| crystal | case | functional | remark | result |
|---|---|---|---|---|
| pair of neutral F and Sc atoms in vacuum | lowest electronic state found, unrestricted calculation | scalar-relativistic r2SCAN | spin-contaminated, so the true ground state's may differ | net number of unpaired spins (0.5 Å apart) 2 |
| [AlF2(OH)(H2O)3] in water | octahedral structure, 2S + 1 = 1 | ωB97M-V/SMD//B3LYP-D4 with no outer waters | - | intrinsic atomic orbital charge on Al 1.51 e; mean intrinsic atomic orbital charge per F ligand -0.70 e; intrinsic atomic orbital charge on the hydroxide ligand -0.65 e; mean intrinsic atomic orbital charge per water ligand 0.18 e; intrinsic atomic orbital charge on the most positive H 0.440 e |
| gaseous SiMe(vinyl) | name: methyl(vinyl)silicon | ωB97M-V without VV10//ωB97X-D3(BJ) | not checked against measurements | mean static electronic polarizability 11.0 Å³ |
| amorphous gallium zinc oxide with an atomic Ga:Zn ratio of 2:1 | Ga atom (bonded to 4 O at 1.82 to 1.85 Å), quenched, defect-free, sample ID 2 | LAK on r2SCAN geometries | such values missed their lab check; a learned potential made the glass | quadrupole coupling C_Q of ⁷¹Ga 17.4 MHz |